Simulation summary

interstitial C at the asymmetric 86° grain boundary (8 -9 1 5)/(4 -3 -1 -15) in hcp Ru, site ranked 2 of 84 from the most stable by a learned potential, 0.97 solute atoms per nm² by r2SCAN (remark: not checked against measurements) => segregation energy relative to the most stable bulk Ru site (negative = bound) -1.48 eV